Calculated properties

According to RPBE ΔSCF on r2SCAN+rVV10 geometries, a surface Cu atom (bonded to 7 Cu, and to Cl and Mo of the adsorbate; level with the adsorbate-free surface's top heavy atom) beside the adsorbed product of the step MoO2Cl2 → MoO2Cl* + Cl* on bare Cu(110) (coverage 0.93 per nm²) (remark: its lab check passed, but had no case like this; not fully relaxed in its magnetic state; the product may have lower forms) has an E_B(Cu 2p3/2) (E_F = 0, calibrated to one experimental line) of 932.74 eV and a copper 2p3/2 core-electron binding energy shift (ΔCEBE) from the same level in the substrate of -0.07 eV.